Computed values

hexagonal Mn3Sn [P63/mmc], (10-10) surface
functional: RPBE
remark: on the first side of (10−10), next to Mn and Sn
E_ads(dissociated N₂, adjacent fragments, RPBE): -0.62 eV

L21 Co₂MnGe(110)
functional: RPBE
remark: on (110), next to Co, Ge and Mn
E_ads(dissociated N₂, adjacent fragments, RPBE): -0.15 eV

ScHf₃Si₄(012) [#6]
functional: RPBE
remark: on the HfSi side of (012), next to Hf and Si
E_ads(dissociated N₂, adjacent fragments, RPBE): -0.70 eV

CePd₂In(112̄0) [#194]
functional: RPBE
remark: on (11−20), next to Ce, In and Pd
E_ads(dissociated N₂, adjacent fragments, RPBE): -0.49 eV